PET-OMat-S (machine-learned potential) predicts that RhPdAs in No. 129 (remark: without LO-TO splitting) has a highest zone-center phonon of 281 cm-1.

DFT (PBEsol) gives Pb₃S₂Se in No. 71 (remark: without LO-TO splitting) a highest zone-center phonon of 203 cm-1.

DFT (PBEsol) predicts that Zr6AlN in R-3 (remark: without LO-TO splitting) has a highest zone-center phonon of 540 cm-1.

DFT (PBEsol) predicts that K₂NaBi in No. 194 (remark: without LO-TO splitting) has a highest zone-center phonon of 147 cm-1.

rVV10 predicts that ThOI₂ in No. 160 (remark: without LO-TO splitting) has a highest zone-center phonon of 322 cm-1.

PET-OMat-S (machine-learned potential) predicts that Mg4IrRhGe2 in P-6m2 (remark: without LO-TO splitting) has a highest zone-center phonon of 299 cm-1.

rVV10 predicts that VCdI₄ in No. 12 (remark: without LO-TO splitting) has a highest zone-center phonon of 194 cm-1.

PET-MAD-S 1.6 (machine-learned potential) gives Ba4Ga in I4/m (remark: without LO-TO splitting) a highest zone-center phonon of 109 cm-1.

DFT (PBEsol) gives Au4GaSnSb2 in I4/mmm (remark: without LO-TO splitting) a highest zone-center phonon of 154 cm-1.

DFT (PBEsol) gives SrMgZn in P4/nmm (remark: without LO-TO splitting) a highest zone-center phonon of 228 cm-1.

MACE-MPA-0 (machine-learned potential) gives PdNiAuIn2 in P3m1 (remark: without LO-TO splitting) a highest zone-center phonon of 198 cm-1.

DFT (PBEsol) predicts that Ta₃Te₄ in No. 176 (remark: without LO-TO splitting) has a highest zone-center phonon of 207 cm-1.

PET-OMat-S (machine-learned potential) gives Ti₄MnRh₃ in No. 123 (remark: without LO-TO splitting) a highest zone-center phonon of 329 cm-1.

DFT (PBEsol) gives Mg₅Rh₄Ga₂ in No. 2 (remark: without LO-TO splitting) a highest zone-center phonon of 329 cm-1.

PET-MAD-S 1.6+D3(BJ) (machine-learned potential) predicts that HfSn₂S₃Se₃ in No. 146 (remark: without LO-TO splitting) has a highest zone-center phonon of 322 cm-1.

DFT (PBEsol) predicts that Ba₂La₄Sb₃O₂ in No. 139 (remark: without LO-TO splitting) has a highest zone-center phonon of 277 cm-1.

DFT (PBEsol) predicts that Ta₅Mo₃ in No. 123 (remark: without LO-TO splitting) has a highest zone-center phonon of 235 cm-1.

SevenNet-0+D3(BJ) (machine-learned potential) gives NaCuF₃ in No. 62 (remark: doubtful: it relaxed to a cell whose proportions differ from the given one's by over 8%; without LO-TO splitting) a highest zone-center phonon of 385 cm-1.

DFT (PBEsol) gives CaO₃ in No. 41 (remark: without LO-TO splitting) a highest zone-center phonon of 922 cm-1.

Stillinger-Weber (force field) gives CdHgZn₃Se₅ in No. 44 (remark: without LO-TO splitting) a highest zone-center phonon of 322 cm-1.

SevenNet-l3i5 (machine-learned potential) predicts that ScZnIn in No. 189 (remark: without LO-TO splitting) has a highest zone-center phonon of 174 cm-1.

EAM (force field) predicts that FeCo₅Pd₂ in No. 156 (remark: without LO-TO splitting) has a highest zone-center phonon of 310 cm-1.

MACE-MPA-0 (machine-learned potential) predicts that CsBeBr₃ in No. 36 (remark: without LO-TO splitting) has a highest zone-center phonon of 514 cm-1.

DFT (PBEsol) gives KTlCl₂ in No. 160 (remark: without LO-TO splitting) a highest zone-center phonon of 160 cm-1.